Crystal; Space group; Theory; Lowest zone-center optical phonon frequency (negative if imaginary) [cm⁻¹]; Average lattice thermal conductivity at 300 K [W/(m·K)]; Lattice thermal conductivity κ_⊥ (normal to c) at 300 K [W/(m·K)]; Lattice thermal conductivity parallel to c (300 K) [W/(m·K)]; Average κ_L at 300 K (isotopically pure) [W/(m·K)]
La4Y2O9 (lanthanum yttrium oxide); P-3m1; DFT-r2SCAN; 52.07; 2.448; 2.484; 2.376; 2.448